Calculated properties

C20H18F2N2O4 (P-1), at 1 GPa | HSE06+D3(BJ) (remark: doubtful: the cell isn't fully relaxed; without LO-TO splitting) | top zone-centre optical mode 3292 1/cm
Ir7Sn (Fm-3m) | DFT-PBEsol (remark: without LO-TO splitting) | top zone-centre optical mode 224 1/cm
Ba3Ce4O9 (R3) | MACE-MPA-0 (machine-learned potential) (remark: without LO-TO splitting) | top zone-centre optical mode 479 1/cm
Ba4Mg3Al (P4/mmm) | PET-OMAD-S (machine-learned potential) (remark: without LO-TO splitting) | top zone-centre optical mode 162 1/cm
TaMoNiGa5 (Pmm2) | SevenNet-l3i5 (machine-learned potential) (remark: without LO-TO splitting) | top zone-centre optical mode 222 1/cm
AlIn2N2P (Imm2) | DFT-PBEsol (remark: without LO-TO splitting) | top zone-centre optical mode 659 1/cm
TiS2 (titanium disulphide), 2D slab | SevenNet-l3i5 (machine-learned potential) (remark: without LO-TO splitting) | top zone-centre optical mode 384 1/cm
Ti6Ga2Se (Fm-3m) | SG4 (remark: without LO-TO splitting) | top zone-centre optical mode 409 1/cm